First-principles data

At the DD-r2SCAN level, an oxygen–vacancy defect pair (O_N–V_Ga) in gallium nitride (GaN) (ground-state configuration in each charge state) (remark: the spin is unsure; not checked against measurements) shows a minimum principal component of the elastic dipole tensor for q = 0 (positive = expansive) of 1.7 eV, an intermediate eigenvalue of the elastic dipole tensor in charge state 0 (positive for lattice expansion) of 1.8 eV and a maximum eigenvalue of the elastic dipole tensor Pij for q = 0 (positive = expansive) of 5.5 eV.
At the r²SCAN level, a carbon-on-oxygen substitution in magnesium oxide (MgO) (ground-state configuration in each charge state) (remark: the supercell may bias an open shell's anisotropy; not checked against measurements) shows a lowest of the three principal elastic dipole components, charge -1, Fermi level pinned to the VBM (positive = lattice dilation) of 6.0 eV, an elastic dipole tensor, middle principal component, q = -1, EF at VBM, positive if the defect expands the lattice of 12.0 eV and a largest principal elastic dipole component, q = -1, Fermi level referenced to and set at the VBM (positive sign for lattice dilation) of 12.0 eV.
According to DD-r2SCAN, a titanium substitutional in silicon (Si) (ground-state configuration in each charge state) has a lowest of the three principal elastic dipole components, charge -1, Fermi level pinned to the VBM (positive = lattice dilation) of 4.9 eV, an elastic dipole tensor, middle principal component, q = -1, EF at VBM, positive if the defect expands the lattice of 4.9 eV and a largest principal elastic dipole component, q = -1, Fermi level referenced to and set at the VBM (positive sign for lattice dilation) of 8.0 eV.
According to r²SCAN, a nitrogen–hydrogen defect pair (N_O–H_i) in monoclinic hafnium oxide (ground-state configuration in each charge state) (remark: not checked against measurements) has a minimum principal component of the elastic dipole tensor for q = 0 (positive = expansive) of -1.0 eV, an intermediate eigenvalue of the elastic dipole tensor in charge state 0 (positive for lattice expansion) of 2.2 eV and a maximum eigenvalue of the elastic dipole tensor Pij for q = 0 (positive = expansive) of 6.4 eV.
At the r²SCAN level, oxygen in an interstitial position in 3C-silicon carbide (#216) (lowest-energy structure on the migration pathway) (remark: depends on the cell's size; not checked against measurements) shows a minimum principal component of the elastic dipole tensor for q = 0 (positive = expansive) of 2.5 eV, an intermediate eigenvalue of the elastic dipole tensor in charge state 0 (positive for lattice expansion) of 5.6 eV and a maximum eigenvalue of the elastic dipole tensor Pij for q = 0 (positive = expansive) of 35.7 eV.
At the DD-r2SCAN level, a boron–silicon defect pair (B_Al–Si_Al) in aluminum nitride (AlN) (ground-state configuration in each charge state) (remark: not checked against measurements) shows a minimum principal component of the elastic dipole tensor for q = 0 (positive = expansive) of -16.3 eV, an intermediate eigenvalue of the elastic dipole tensor in charge state 0 (positive for lattice expansion) of -13.3 eV and a maximum eigenvalue of the elastic dipole tensor Pij for q = 0 (positive = expansive) of -1.1 eV.
According to HSEsol, Na on Ga's site in β-Ga2O3 (C2/m) (in its lowest form at each charge) (remark: the supercell may bias an open shell's anisotropy; not checked against measurements) has a lowest of the three principal elastic dipole components, charge -1, Fermi level pinned to the VBM (positive = lattice dilation) of 7.3 eV, an elastic dipole tensor, middle principal component, q = -1, EF at VBM, positive if the defect expands the lattice of 10.8 eV and a largest principal elastic dipole component, q = -1, Fermi level referenced to and set at the VBM (positive sign for lattice dilation) of 12.3 eV.
At the DD-r2SCAN level, an oxygen–oxygen defect pair (O_i–O_i) in beta-silicon nitride (ground-state configuration in each charge state) (remark: not checked against measurements) shows a lowest of the three principal elastic dipole components, charge -2, Fermi level pinned to the VBM (positive = lattice dilation) of 7.0 eV, an elastic dipole tensor, middle principal component, q = -2, EF at VBM, positive if the defect expands the lattice of 15.3 eV and a largest principal elastic dipole component, q = -2, Fermi level referenced to and set at the VBM (positive sign for lattice dilation) of 35.2 eV.